Calculated properties

## NiFe2PdO6 (R3), (01-15) surface
r2SCAN+U results
remark: may be polar
E_surf: 1.61 J m⁻²

## Sr2RuH6 (Fm-3m)
r2SCAN meta-GGA results
ε_elec from r2SCAN: 4.03

## PbTe3 (No. 123)
r2SCAN+rVV10 results
modulus of elasticity in shear: 14 GPa
Young's modulus: 39 GPa

## B2Te2O9 (No. 48)
HSE06 hybrid DFT results
calculated bandgap: 3.80 eV